α-cristobalite SiO2(101) slab terminated by 2.4 Me3SiO and 2.4 OH groups per nm² of surface, F atom (bonded to C of the surface; accepting an H bond from O) of reacted F2 (split into F (on Si) and CH3F (with CH3 from the slab, with no bond to the surface)), coverage 0.61 × 10¹⁴ cm⁻² by r2SCAN+rVV10 (remark: one of several forms of this termination; other products may be lower) -> F(adsorbate)-C(surface) bond distance 1.41 Å, d(H···A) of the H-bond accepted from O 1.81 Å, height z (z = 0 at the top heavy atom of the adsorbate-free surface) -1.9 Å